DFT results

Within r²SCAN, Ca$_{2}$ZnP$_{2}$ (space group No. 36) is found to have a modulus of rigidity (G) of 38.1 GPa, a Young's modulus of elasticity of 93.9 GPa, a Poisson's ratio σ of 0.23, a volumetric mass density of 3.14 g/cm^3, a B of 57.3 GPa and a universal anisotropy index (5G_V/G$_{R}$ + K$_{V}$/K$_{R}$ − 6) of 0.44.
Sc$_{2}$BiSe (space group No. 160) was studied in r²SCAN, where its modulus of rigidity (G) equals 42.6 GPa, its Young's modulus of elasticity equals 107 GPa, its Poisson's ratio σ equals 0.25, its volumetric mass density equals 6.61 g/cm^3, its B equals 70.9 GPa and its universal anisotropy index (5G_V/G$_{R}$ + K$_{V}$/K$_{R}$ − 6) equals 0.14.
Within r2SCAN+U, CaFeV(P$_{2}$O$_{7}$)$_{2}$ (space group No. 1) is found to have a modulus of rigidity (G) of 36.9 GPa, a Young's modulus of elasticity of 91.7 GPa, a Poisson's ratio σ of 0.24, a volumetric mass density of 3.01 g/cm^3, a B of 50.8 GPa and a universal anisotropy index (5G_V/G$_{R}$ + K$_{V}$/K$_{R}$ − 6) of 2.0.
double perovskite Sr$_{2}$CeIrO$_{6}$ was studied in r²SCAN, where its modulus of rigidity (G) equals 53.7 GPa, its Young's modulus of elasticity equals 144 GPa, its Poisson's ratio σ equals 0.34, its volumetric mass density equals 7.10 g/cm^3, its B equals 151 GPa and its universal anisotropy index (5G_V/G$_{R}$ + K$_{V}$/K$_{R}$ − 6) equals 0.64.
Within r2SCAN+U, ZnCrP$_{2}$O$_{7}$ (space group No. 2) is found to have a modulus of rigidity (G) of 51.7 GPa, a Young's modulus of elasticity of 136 GPa, a Poisson's ratio σ of 0.31, a volumetric mass density of 3.96 g/cm^3, a B of 111 GPa and a universal anisotropy index (5G_V/G$_{R}$ + K$_{V}$/K$_{R}$ − 6) of 1.2.
Zr$_{12}$AlSn$_{3}$ (space group No. 123) was studied in r²SCAN, where its modulus of rigidity (G) equals 43.7 GPa, its Young's modulus of elasticity equals 115 GPa, its Poisson's ratio σ equals 0.32, its volumetric mass density equals 6.98 g/cm^3, its B equals 104 GPa and its universal anisotropy index (5G_V/G$_{R}$ + K$_{V}$/K$_{R}$ − 6) equals 2.9.
Mn$_{3}$Al (space group No. 47) was studied in r²SCAN, where its modulus of rigidity (G) equals 63.9 GPa, its Young's modulus of elasticity equals 153 GPa, its Poisson's ratio σ equals 0.20, its volumetric mass density equals 5.73 g/cm^3, its B equals 84.5 GPa and its universal anisotropy index (5G_V/G$_{R}$ + K$_{V}$/K$_{R}$ − 6) equals 3.7.
NiRh$_{2}$Pt (space group No. 119) was studied in r²SCAN, where its modulus of rigidity (G) equals 120 GPa, its Young's modulus of elasticity equals 310 GPa, its Poisson's ratio σ equals 0.29, its volumetric mass density equals 14.2 g/cm^3, its B equals 251 GPa and its universal anisotropy index (5G_V/G$_{R}$ + K$_{V}$/K$_{R}$ − 6) equals 0.49.
ZrAuGa (space group P-6m2) was studied in r²SCAN, where its modulus of rigidity (G) equals 70.1 GPa, its Young's modulus of elasticity equals 180 GPa, its Poisson's ratio σ equals 0.28, its volumetric mass density equals 10.7 g/cm^3, its B equals 136 GPa and its universal anisotropy index (5G_V/G$_{R}$ + K$_{V}$/K$_{R}$ − 6) equals 0.17.
Y6SiTe5 (space group C2/m) was studied in r2SCAN+rVV10, where its modulus of rigidity (G) equals 35.7 GPa, its Young's modulus of elasticity equals 90.5 GPa, its Poisson's ratio σ equals 0.27, its volumetric mass density equals 5.83 g/cm^3, its B equals 64.5 GPa and its universal anisotropy index (5G_V/G$_{R}$ + K$_{V}$/K$_{R}$ − 6) equals 1.3.
ordered Hg$_{0.75}$Zn$_{0.25}$Te (space group No. 121) was studied in r2SCAN+rVV10, where its modulus of rigidity (G) equals 15.5 GPa, its Young's modulus of elasticity equals 41.8 GPa, its Poisson's ratio σ equals 0.35, its volumetric mass density equals 7.43 g/cm^3, its B equals 45.2 GPa and its universal anisotropy index (5G_V/G$_{R}$ + K$_{V}$/K$_{R}$ − 6) equals 1.1.
Within r²SCAN, NiZn$_{2}$Al (space group No. 194) is found to have a modulus of rigidity (G) of 64.0 GPa, a Young's modulus of elasticity of 164 GPa, a Poisson's ratio σ of 0.28, a volumetric mass density of 6.61 g/cm^3, a B of 124 GPa and a universal anisotropy index (5G_V/G$_{R}$ + K$_{V}$/K$_{R}$ − 6) of 0.21.